Calculated properties

V$_3$MoO$_6$ in R3, rhombohedral by WC (remark: doubtful) → net spin moment 0.3 μ_B/atom
ordered Sc$_{0.5}$Ga$_{0.5}$N in R$\bar{3}$m, rhombohedral, (10$\bar{1}$0) face, 3.6 Å film by DFT-PBEsol → ionization potential 4.3 eV
Li$_2$IrGa in F$\bar{4}$3m, cubic, (110) face, 4.2 Å film by SevenNet-0 (machine-learned potential) → surface energy σ 0.8 J m-2
Ba3Al2Si2 in Immm, (100) surface, 4.3 Å film by DFT-PBEsol → calculated energy gap 0.0 eV
ordered Hf$_{0.25}$Zr$_{0.5}$Ti$_{0.25}$N in P2/m, monoclinic, Zr-site W (site 2 of 2), 1 in 8 by DFT-PBE (remark: doubtful: it includes the strain energy of another functional's geometry) → energy of substitution 3.5 eV
VPtNi in Imm2, orthorhombic by DFT-PBE → electronic density of states near the Fermi level (within about 0.4 eV) 0.859 states/eV per atom, Hill shear modulus 100.9 GPa, Hill-averaged Young's modulus 264.3 GPa
CuBiOTe in P4/nmm, neutral Cu-on-Te antisite, 32-atom cell, from the pure elements by SevenNet-0 (machine-learned potential) → defect formation enthalpy ΔH$_f$ 2.0 eV
Cd$_3$Mg$_2$ZnTe$_6$ in P31m, trigonal by SevenNet-l3i5 (machine-learned potential) → bulk modulus B$_0$ 36 GPa
SnGeSi$_{10}$ in Cm, monoclinic by DFT-r2SCAN → unit-cell parameter a 14.56 Å, unit-cell edge length b 3.905 Å, length of lattice vector c 9.372 Å
VWSi$_4$ in Cmmm, orthorhombic by DFT-PBEsol → cell volume per atom 13 Å3/atom
LaY$_3$Al$_4$O$_{12}$ in Im$\bar{3}$m, cubic by DFT-PBEsol → formation energy -3.3 eV atom⁻¹
ZnSc$_2$Se$_4$ spinel by DFT-PBEsol → formation energy -1.4 eV atom⁻¹